## Ti2Mn3Ge (P63/mmc), j: 1.25, double counting: fixed, bands: r2scan, kelvin: 600
r2SCAN+DMFT at 600 K with J = 1.25 eV and a fixed double counting results
change in resistivity ρ on lowering the assumed scattering rate from Γ to Γ/10: 1 %
thermoelectric power factor S²σ of the paramagnetic phase at 600 K from DMFT: 0.0 μW/(cm K²)
electronic thermal conductivity κe in the paramagnetic state at 600 K from DMFT: 8.3 W/(m·K)

## L12 Fe₃Ga (Pm3̄m), double counting: fixed, bands: pbesol, kelvin: 600
PBEsol+DMFT at 600 K with a fixed double counting results
change in resistivity ρ on lowering the assumed scattering rate from Γ to Γ/10: 7 %
thermoelectric power factor S²σ of the paramagnetic phase at 600 K from DMFT: 0.3 μW/(cm K²)
electronic thermal conductivity κe in the paramagnetic state at 600 K from DMFT: 13.6 W/(m·K)

## tetragonal Fe₂Be (I4/mcm)
r2SCAN+DMFT at 600 K with a fixed double counting results
change in resistivity ρ on lowering the assumed scattering rate from Γ to Γ/10: 14 %
electronic thermal conductivity κe in the paramagnetic state at 600 K from DMFT: 14.4 W/(m·K)

## orthorhombic Mn₂FeSn₃ (Cmmm)
r2SCAN+DMFT at 600 K with a fixed double counting results
change in resistivity ρ on lowering the assumed scattering rate from Γ to Γ/10: 4 %
thermoelectric power factor S²σ of the paramagnetic phase at 600 K from DMFT: 0.6 μW/(cm K²)
DMFT-calculated κel at 600 K: 6.67 W/(m·K)

## monoclinic Bi₅Ir₂O₁₂ (C2/m)
r2SCAN+DMFT at 600 K results
change in resistivity ρ on lowering the assumed scattering rate from Γ to Γ/10: 78 %

## tetragonal Fe₂CoB₂ (P4/mbm)
r2SCAN+DMFT at 600 K with a fixed double counting results
change in resistivity ρ on lowering the assumed scattering rate from Γ to Γ/10: 20 %
DMFT-calculated κel at 600 K: 15.7 W/(m·K)

## Sr3CaMn2FeO10 (I4mm)
PBEsol+DMFT at 600 K results
change in resistivity ρ on lowering the assumed scattering rate from Γ to Γ/10: 9 %
electronic thermal conductivity κe in the paramagnetic state at 600 K from DMFT: 1.8 W/(m·K)
thermoelectric power factor S²σ of the paramagnetic phase at 600 K from DMFT: 0.4 μW/(cm K²)

## rhombohedral La₂Mn₂Co₁₅ (R3̄m)
r2SCAN+DMFT at 600 K with a fixed double counting results
change in resistivity ρ on lowering the assumed scattering rate from Γ to Γ/10: 10 %
thermoelectric power factor S²σ of the paramagnetic phase at 600 K from DMFT: 0.0 μW/(cm K²)
electronic thermal conductivity κe in the paramagnetic state at 600 K from DMFT: 16.1 W/(m·K)

## gupeiite (triiron silicide)
r2SCAN+DMFT at 600 K with a fixed double counting results
change in resistivity ρ on lowering the assumed scattering rate from Γ to Γ/10: 5 %
thermoelectric power factor S²σ of the paramagnetic phase at 600 K from DMFT: 1.6 μW/(cm K²)
electronic thermal conductivity κe in the paramagnetic state at 600 K from DMFT: 8.5 W/(m·K)

## tetragonal MnCoAl₂ (I4/mmm), double counting: fixed, bands: r2scan, kelvin: 600
r2SCAN+DMFT at 600 K with a fixed double counting results
change in resistivity ρ on lowering the assumed scattering rate from Γ to Γ/10: 26 %
thermoelectric power factor S²σ of the paramagnetic phase at 600 K from DMFT: 0.7 μW/(cm K²)
electronic thermal conductivity κe in the paramagnetic state at 600 K from DMFT: 14.4 W/(m·K)

## Cr23C6-type Co₂₃B₆
r2SCAN+DMFT at 600 K with a fixed double counting results
change in resistivity ρ on lowering the assumed scattering rate from Γ to Γ/10: 17 %
electronic thermal conductivity κe in the paramagnetic state at 600 K from DMFT: 20.1 W/(m·K)

## orthorhombic MnFeP₂ (Pmc2₁)
r2SCAN+DMFT at 600 K with a fixed double counting results
change in resistivity ρ on lowering the assumed scattering rate from Γ to Γ/10: 25 %
electronic thermal conductivity κe in the paramagnetic state at 600 K from DMFT: 7.7 W/(m·K)